| crystal | symmetry | case | theory | remark | result | lab value |
|---|---|---|---|---|---|---|
| VNiSi(101) surface | Pnma, orthorhombic | - | DFT (r2SCAN) | - | surface energy γ 2.52 J m⁻² | - |
| NaYSn | P4/nmm | - | DFT (r2SCAN) | - | magnetic moment 0.00 μ_B/atom | - |
| Y6Rh5Cu | Cmmm | (332) surface | DFT (r2SCAN) | - | surface energy γ 1.39 J m⁻² | - |
| NiRuCl6 | R-3, rhombohedral | u: 6.5, double counting: following, kelvin: 600 | PBEsol+DMFT at 600 K with U = 6.5 eV | - | smaller of the magnetic-ion shares of the valence and conduction band edge states in DMFT, taken as 0 when no gap exists or a wide band sets it 60 % | - |
| Sc2Mn5 | C2, monoclinic | - | DFT (r2SCAN) | - | formation energy per atom -0.10 eV/atom | - |
| SbF3 | Ama2 | - | r²SCAN+rVV10 | - | formation energy per atom -2.51 eV/atom | formation enthalpy = -915.5 kJ/mol, or -2.372 eV/atom (orthorhombic, 298 K) |
| SrCa2LaMnFeNb2O12 | Cc | - | r²SCANh | - | mean atomic volume 12.5 Å³ per atom | - |
| Li3Nb6O11 | P-3m1, trigonal | - | DFT (r2SCAN) | - | mean atomic volume 11.6 Å³ per atom | - |
| CrFe3As3 | C2/m, monoclinic | - | r²SCAN+rVV10 | the magnetic order is undecided | maximum local moment m_max 2.94 μB; saturation magnetic polarisation Js 1.21 T; absolute spin polarisation at the Fermi level 1 %; lowest energy among non-FM spin configurations, referenced to FM 0.0 meV per magnetic atom | - |
| Ni10Co7Fe6Si7O40 | Cm, monoclinic | - | DFT (r2SCAN) | - | maximum local moment m_max 3.78 μB; saturation magnetic polarisation Js 0.71 T; lowest energy among non-FM spin configurations, referenced to FM -111 meV per magnetic atom | - |
| MgZrN2 | R-3m, rhombohedral | - | diffusion Monte Carlo on cohesion (with LDA's fixed nodes, against r²SCAN) | - | ΔE_coh (DMC − DFT) 0.05 eV/atom | - |
| Sc4Si3 | Pmc2_1, orthorhombic | - | DFT (r2SCAN) | - | calculated bandgap energy 0.00 eV | - |
| Zr3MnRuAlO | F-43m, cubic | - | DFT (r2SCAN) | - | formation energy per atom -1.20 eV/atom | - |
| AgCuI2(213) surface | I-42d, tetragonal | - | r²SCAN+rVV10 | - | surface energy γ 0.25 J m⁻² | - |
| La7B | Cmcm, orthorhombic | - | DFT (r2SCAN) | - | mean atomic volume 33.6 Å³ per atom | - |
| Ca3LaMnBi5 | Amm2, orthorhombic | - | DFT (r2SCAN) | - | mean atomic volume 32.2 Å³ per atom | - |